Computed values

Calculations on Nb4BSi (space group P4/mcc) with MS1 yield a density of electronic states g(E) within roughly 0.4 eV on either side of the Fermi level of 0.475 states/eV per atom.
With mBEEF, we obtain for Ti2Nb2CN3 (space group P4/mmm) a density of electronic states g(E) within roughly 0.4 eV on either side of the Fermi level of 0.433 states/eV per atom.
With r2SCAN+rVV10, we obtain for Ni6PdCo (space group Cmmm) a density of electronic states g(E) within roughly 0.4 eV on either side of the Fermi level of 1.036 states/eV per atom, a spin polarisation near the Fermi level of -72.89 % and a maximum site-projected spin moment of 2.001 μ_B.
Calculations on Na substituting for Ti in ZrTiTe4 (space group P2/m) (1 in 4) with r2SCAN+D3(BJ) yield a density of electronic states g(E) within roughly 0.4 eV on either side of the Fermi level of 0.381 states/eV per atom.
Calculations on Pd6RhPtMn (space group Cm) with DFT (r2SCAN) (remark: not the ground state) yield a density of electronic states g(E) within roughly 0.4 eV on either side of the Fermi level of 1.081 states/eV per atom, a spin polarisation near the Fermi level of -7.14 %, a maximum site-projected spin moment of 4.194 μ_B and an energy relative to the composition-weighted average of MnRh2Pd6 and MnPt2Pd6 in their C2/m forms of -0.180 meV per atom.
With hybrid DFT (HSE06), we obtain for a neutral C interstitial in La2ZnSi (space group P21/m) (32-atom cell) a density of electronic states g(E) within roughly 0.4 eV on either side of the Fermi level of 0.682 states/eV per atom.
Calculations on a neutral Zn vacancy (11-fold site) in SrAu4Zn6 (space group P-6m2) (33-atom cell) with DFT (r2SCAN) yield a density of electronic states g(E) within roughly 0.4 eV on either side of the Fermi level of 0.332 states/eV per atom.
With DFT (PBEsol), we obtain for NiAu6Cu5 (space group Immm) a density of electronic states g(E) within roughly 0.4 eV on either side of the Fermi level of 0.402 states/eV per atom, a Hill-averaged shear modulus G_H of 38.55 GPa, a Young's modulus (Voigt–Reuss–Hill average) of 107.8 GPa, a Poisson's ratio (Voigt–Reuss–Hill average) of 0.398, a polycrystalline longitudinal sound velocity of 3.853 km/s and a S-wave velocity of the polycrystalline material of 1.588 km/s.